Ba<sub>3</sub>Br<sub>5</sub>Cl in Amm2 was studied in HSE06 (remark: doubtful: it includes the strain energy of another functional's geometry), where its formation energy referenced to the P-62m phases of BaBr<sub>2</sub> and BaCl<sub>2</sub> equals 20.26 meV per atom.